DFT results

According to PBEsol, Pd4ZnCuAl2 (Cmmm, orthorhombic) has a polycrystalline longitudinal sound velocity of 5.306 km/s, a polycrystalline transverse sound velocity of 2.607 km/s and a Debye temperature derived from elastic moduli of 364.9 K.
At the PBEsol level, InAl3AsSb3 (Cm, monoclinic) shows a polycrystalline longitudinal sound velocity of 4.458 km/s, a polycrystalline transverse sound velocity of 2.476 km/s and a Debye temperature derived from elastic moduli of 268.3 K.
At the PBEsol level, ordered ScSi0.75Ge0.25 (Cm, monoclinic) shows a polycrystalline longitudinal sound velocity of 7.186 km/s, a polycrystalline transverse sound velocity of 4.293 km/s and a Debye temperature derived from elastic moduli of 541.1 K.
According to PBEsol, Cu2ZnCdV2O8 (C2/m, monoclinic) has a polycrystalline longitudinal sound velocity of 5.753 km/s, a polycrystalline transverse sound velocity of 2.623 km/s and a Debye temperature derived from elastic moduli of 389.7 K.
At the PET-MAD-S 1.6 (machine-learned potential) level, TiOs2Pb (Fm-3m) shows a polycrystalline longitudinal sound velocity of 4.673 km/s, a polycrystalline transverse sound velocity of 2.655 km/s and a Debye temperature derived from elastic moduli of 346.1 K.
At the PET-OMAD-S (machine-learned potential) level, Mg3Ga (Pm-3m, cubic) shows a polycrystalline longitudinal sound velocity of 4.821 km/s, a polycrystalline transverse sound velocity of 2.678 km/s and a Debye temperature derived from elastic moduli of 326.9 K.
According to PBEsol, Ba2Mg2Te3Se (Pm, monoclinic) has a polycrystalline longitudinal sound velocity of 3.596 km/s, a polycrystalline transverse sound velocity of 1.970 km/s and a Debye temperature derived from elastic moduli of 207.6 K.
According to PET-OMat-S (machine-learned potential), Zn7Rh (Fm-3m, cubic) has a polycrystalline longitudinal sound velocity of 4.343 km/s, a polycrystalline transverse sound velocity of 2.067 km/s and a Debye temperature derived from elastic moduli of 284.6 K.
According to PET-OMat-S (machine-learned potential), ZnNbCu4 (F-43m) has a polycrystalline longitudinal sound velocity of 4.848 km/s, a polycrystalline transverse sound velocity of 2.345 km/s and a Debye temperature derived from elastic moduli of 330.7 K.
According to PBEsol, antiperovskite Ba3SnO has a polycrystalline longitudinal sound velocity of 3.666 km/s, a polycrystalline transverse sound velocity of 2.178 km/s and a Debye temperature derived from elastic moduli of 227.8 K.
According to PBEsol, Na2Hg2TeSe (C2/m, monoclinic) has a polycrystalline longitudinal sound velocity of 1.785 km/s, a polycrystalline transverse sound velocity of 0.928 km/s and a Debye temperature derived from elastic moduli of 100.3 K.
According to PBEsol, Ag2ScGaSSe3 (P1, triclinic) has a polycrystalline longitudinal sound velocity of 3.744 km/s, a polycrystalline transverse sound velocity of 1.497 km/s and a Debye temperature derived from elastic moduli of 173.9 K.
According to PBEsol, Ba2Mg2AlGa5 (C222) (remark: doubtful: it relaxed to a cell whose proportions differ from the given one's by over 8%) has a polycrystalline longitudinal sound velocity of 4.357 km/s, a polycrystalline transverse sound velocity of 2.634 km/s and a Debye temperature derived from elastic moduli of 304.4 K.
At the PBEsol level, HfCuZn (Immm, orthorhombic) shows a polycrystalline longitudinal sound velocity of 4.195 km/s, a polycrystalline transverse sound velocity of 2.140 km/s and a Debye temperature derived from elastic moduli of 288.1 K.
According to PBEsol, W5Cu (Cmmm, orthorhombic) has a polycrystalline longitudinal sound velocity of 4.694 km/s, a polycrystalline transverse sound velocity of 2.129 km/s and a Debye temperature derived from elastic moduli of 288.3 K.
According to PET-MAD-S 1.6 (machine-learned potential), Pd7Te (Fm-3m, cubic) has a polycrystalline longitudinal sound velocity of 4.134 km/s, a polycrystalline transverse sound velocity of 1.610 km/s and a Debye temperature derived from elastic moduli of 217.1 K.